Simulation summary

DFT-PBEsol predicts that MoFeGa in Imm2 (spins 120° spiral) has a lattice constant a of 2.821 Å, a lattice constant b of 2.824 Å, a lattice constant c of 9.673 Å, a density of 9.546 g/cm³ and a mean distance to the nearest neighbour of 2.483 Å.
DFT-r2SCAN gives Hf<sub>2</sub>SnO in Fdd2, orthorhombic (under an applied pressure of 2 GPa) a lattice constant a of 5.688 Å, a lattice constant b of 9.575 Å, a lattice constant c of 10.54 Å, a density of 11.38 g/cm³, a mean distance to the nearest neighbour of 2.328 Å and a shortest distance from Sn to its first shell of neighbours of 3.065 Å.
DFT-PBEsol predicts that Hf<sub>5</sub>Os<sub>4</sub>Co in P4/mmm, tetragonal has a lattice constant a of 3.218 Å, a lattice constant c of 15.88 Å, a density of 17.29 g/cm³, a mean distance to the nearest neighbour of 2.766 Å, a shortest distance from Co to its first shell of neighbours of 2.729 Å and a longest distance from Co to its first shell of neighbours of 2.729 Å.
DFT-r2SCAN predicts that Sn<sub>2</sub>GeSi in I-42d, tetragonal has a lattice constant a of 6.069 Å, a lattice constant c of 12.14 Å, a density of 5.023 g/cm³ and a mean distance to the nearest neighbour of 2.618 Å.
DFT-r2SCAN predicts that rocksalt scandium monoselenide (biaxially strained by -3% in the (111) plane) has a lattice constant a of 5.429 Å, a density of 5.158 g/cm³, a mean distance to the nearest neighbour of 2.715 Å, a shortest distance from Sc to its first shell of neighbours of 2.715 Å, a longest distance from Sc to its first shell of neighbours of 2.715 Å and a strain normal to the (111) plane of 3.656 %. In experiments on unstrained ScSe (NaCl type, Fm-3m), a = 5.398 Å (298 K).
DFT-HSE06 predicts that K<sub>2</sub>BaSnI<sub>6</sub> in R3, rhombohedral (under an applied pressure of 1 GPa) has a lattice constant a of 8.611 Å, a lattice constant c of 21.73 Å, a density of 3.912 g/cm³, a mean distance to the nearest neighbour of 3.233 Å, a shortest distance from I to its first shell of neighbours of 3.154 Å and a longest distance from I to its first shell of neighbours of 3.563 Å.
DFT-r2SCAN predicts that NbW<sub>2</sub>Mo<sub>4</sub> in C2/m, monoclinic (under an applied pressure of 16 GPa) has a lattice constant a of 17.95 Å, a lattice constant b of 4.416 Å, a lattice constant c of 2.702 Å, a density of 13.16 g/cm³, a mean distance to the nearest neighbour of 2.683 Å and a shortest distance from Mo to its first shell of neighbours of 2.672 Å.
DFT-r2SCAN gives ZnY<sub>2</sub>Pd<sub>3</sub> in P4/mmm, tetragonal (remark: doubtful: the k-mesh, or the interpolation on it, may be too coarse) a lattice constant a of 3.434 Å, a lattice constant c of 9.652 Å, a mean distance to the nearest neighbour of 2.851 Å, a shortest distance from Pd to its first shell of neighbours of 2.690 Å and a longest distance from Pd to its first shell of neighbours of 3.002 Å.
r2SCAN+D3(BJ) predicts that ScSe<sub>3</sub> in Cmcm, orthorhombic (uniaxial strain ∥ [010]: +1.2%) has a lattice constant a of 3.783 Å, a lattice constant b of 23.67 Å, a lattice constant c of 3.783 Å, a density of 5.527 g/cm³, a mean distance to the nearest neighbour of 2.736 Å and a shortest distance from Sc to its first shell of neighbours of 2.797 Å.
DFT-r2SCAN gives Si<sub>8</sub>Ge<sub>3</sub>C<sub>3</sub>Sn<sub>2</sub> in Pm, monoclinic (under an applied pressure of 4.5 GPa) a lattice constant a of 6.368 Å, a lattice constant b of 3.603 Å, a lattice constant c of 12.16 Å, a density of 4.321 g/cm³, a mean distance to the nearest neighbour of 2.117 Å and a shortest distance from Sn to its first shell of neighbours of 2.177 Å.
DFT-r2SCAN predicts that LaLuP<sub>2</sub> in R-3m, rhombohedral (P2/m ordering, 50% unlike pairs) has a lattice constant a of 4.099 Å, a lattice constant c of 20.09 Å, a density of 6.400 g/cm³ and a mean distance to the nearest neighbour of 2.863 Å.
DFT-r2SCAN gives Ga<sub>3</sub>BP<sub>4</sub> in P-4m2, tetragonal (ordered, space group P-4m2) a lattice constant a of 3.666 Å, a lattice constant c of 10.65 Å, a density of 3.988 g/cm³ and a mean distance to the nearest neighbour of 2.242 Å.
DFT-r2SCAN predicts that Nb10Mo in C2/m (at 4 GPa) has a lattice constant a of 13.41 Å, a lattice constant b of 4.652 Å, a lattice constant c of 7.051 Å, a density of 8.901 g/cm³, a mean distance to the nearest neighbour of 2.771 Å and a shortest distance from Mo to its first shell of neighbours of 2.749 Å.
DFT-r2SCAN gives MnGa2SbO8 in Cmmm a lattice constant a of 6.325 Å, a lattice constant b of 6.462 Å, a lattice constant c of 5.985 Å, a density of 6.029 g/cm³ and a mean distance to the nearest neighbour of 1.904 Å.
DFT-HSE06 gives chalcopyrite zinc germanium phosphide (biaxially strained by -1% in the (110) plane) a lattice constant a of 5.458 Å, a lattice constant c of 10.63 Å, a density of 4.194 g/cm³, a mean distance to the nearest neighbour of 2.327 Å, a shortest distance from Ge to its first shell of neighbours of 2.315 Å and a longest distance from Ge to its first shell of neighbours of 2.324 Å. When unstrained ZnGeP2 (chalcopyrite, I-42d) is measured, a = 5.46, c = 10.71 Å (298 K) and the density is 4.17 g/cm³.
DFT-HSE06 gives Li2MnSiSe4 in I-42m (+0.75% biaxial strain in the (001) plane) a lattice constant a of 5.704 Å, a lattice constant c of 11.52 Å, a density of 3.658 g/cm³, a mean distance to the nearest neighbour of 2.383 Å, a shortest distance from Mn to its first shell of neighbours of 2.600 Å and a longest distance from Mn to its first shell of neighbours of 2.600 Å.
DFT-r2SCAN predicts that ZrIr<sub>6</sub>Al in P4/mmm, tetragonal (uniaxial strain ∥ [001]: -2%) has a lattice constant a of 3.950 Å, a lattice constant c of 7.544 Å, a density of 17.94 g/cm³, a mean distance to the nearest neighbour of 2.702 Å, a shortest distance from Ir to its first shell of neighbours of 2.672 Å and a longest distance from Ir to its first shell of neighbours of 2.793 Å.
DFT-PBEsol gives LaMnSbO<sub>6</sub> in P312, trigonal (biaxially strained by +2% in the (0001) plane) a lattice constant a of 5.225 Å, a lattice constant c of 5.066 Å, a density of 5.706 g/cm³, a mean distance to the nearest neighbour of 1.985 Å, a shortest distance from Mn to its first shell of neighbours of 1.916 Å and a longest distance from Mn to its first shell of neighbours of 1.916 Å.
DFT-r2SCAN predicts that TaVIr10 in Imm2 (+3.6% biaxial strain in the (001) plane) has a lattice constant a of 8.565 Å, a lattice constant b of 9.078 Å, a lattice constant c of 4.651 Å, a density of 19.79 g/cm³, a mean distance to the nearest neighbour of 2.700 Å and a shortest distance from Ta to its first shell of neighbours of 2.732 Å.
DFT-r2SCAN gives ScIr<sub>2</sub>Ga<sub>4</sub> in R-3m, rhombohedral a lattice constant a of 4.317 Å, a lattice constant c of 20.85 Å, a density of 10.48 g/cm³ and a mean distance to the nearest neighbour of 2.557 Å.
DFT-PBEsol predicts that Ni<sub>5</sub>AgCu<sub>4</sub>Bi<sub>2</sub> in Cm, monoclinic has a lattice constant a of 14.28 Å, a lattice constant b of 4.318 Å, a lattice constant c of 5.728 Å, a density of 11.01 g/cm³, a mean distance to the nearest neighbour of 2.531 Å and a β of the conventional cell of 113.5 °.
DFT-r2SCAN gives NiAs-type IrSn (under an applied pressure of 3 GPa) a lattice constant a of 3.967 Å, a lattice constant c of 5.622 Å, a density of 13.48 g/cm³, a mean distance to the nearest neighbour of 2.687 Å, a shortest distance from Sn to its first shell of neighbours of 2.687 Å and a longest distance from Sn to its first shell of neighbours of 2.687 Å. Experimentally, IrSn (NiAs type, P63/mmc) at ambient pressure has a = 3.988, c = 5.567 Å (298 K).
DFT-r2SCAN predicts that HfRhIn<sub>5</sub> in P4/mmm, tetragonal (under an applied pressure of 1 GPa) has a lattice constant a of 4.554 Å, a lattice constant c of 7.208 Å, a density of 9.504 g/cm³, a mean distance to the nearest neighbour of 2.833 Å, a shortest distance from Rh to its first shell of neighbours of 2.724 Å and a longest distance from Rh to its first shell of neighbours of 2.724 Å.
DFT-PBEsol gives ZnPd<sub>2</sub>In in Fm-3m, cubic a lattice constant a of 6.284 Å, a density of 10.52 g/cm³, a mean distance to the nearest neighbour of 2.721 Å and a shortest distance from Pd to another atom of 2.721 Å.
DFT-PBEsol gives Mn2Pd3Al in P4mm (spins alternating (001) planes) a lattice constant a of 3.222 Å, a lattice constant c of 8.310 Å, a density of 8.779 g/cm³ and a mean distance to the nearest neighbour of 2.591 Å.
DFT-r2SCAN predicts that Co4Ni3Ag in P-4m2 has a lattice constant a of 3.620 Å, a lattice constant c of 7.010 Å, a density of 9.392 g/cm³ and a mean distance to the nearest neighbour of 2.456 Å.
DFT-r2SCAN predicts that LaNiAl in P-62m, hexagonal (biaxially strained by +0.8% in the (0001) plane) has a lattice constant a of 7.175 Å, a lattice constant c of 4.075 Å, a density of 6.158 g/cm³, a mean distance to the nearest neighbour of 2.773 Å, a shortest distance from La to its first shell of neighbours of 2.957 Å and a longest distance from La to its first shell of neighbours of 3.712 Å.
DFT-PBEsol predicts that FeCo3Pd3 in Imm2 has a lattice constant a of 2.640 Å, a lattice constant b of 3.541 Å, a lattice constant c of 18.71 Å, a density of 10.48 g/cm³, a mean distance to the nearest neighbour of 2.487 Å and a shortest distance from Co to its first shell of neighbours of 2.350 Å.
DFT-r2SCAN predicts that scheelite-type calcium tungstate has a lattice constant a of 5.258 Å, a lattice constant c of 11.36 Å, a density of 6.089 g/cm³, a mean distance to the nearest neighbour of 1.906 Å, a shortest distance from O to its first shell of neighbours of 1.799 Å and a longest distance from O to its first shell of neighbours of 1.799 Å. When it is measured, a = 5.246, c = 11.349 Å (scheelite) and the density is 6 g/cm³ (scheelite, approximate).
DFT-HSE06 gives BaAl<sub>4</sub>O<sub>7</sub> in C2/c, monoclinic (uniaxial strain ∥ [001]: +3.6%) a lattice constant a of 13.16 Å, a lattice constant b of 9.176 Å, a lattice constant c of 5.820 Å, a density of 3.510 g/cm³, a mean distance to the nearest neighbour of 1.824 Å and a shortest distance from Al to its first shell of neighbours of 1.722 Å.
DFT-r2SCAN predicts that Bi2CN2O2 in P-3m1 has a lattice constant a of 3.918 Å, a lattice constant c of 8.238 Å, a density of 7.429 g/cm³ and a mean distance to the nearest neighbour of 1.837 Å.
HSE06+D3 predicts that B<sub>2</sub>Cl<sub>3</sub>I<sub>3</sub> in P-6, hexagonal (under an applied pressure of 1 GPa) has a lattice constant a of 6.759 Å, a lattice constant c of 6.626 Å, a density of 3.223 g/cm³ and a mean distance to the nearest neighbour of 1.917 Å.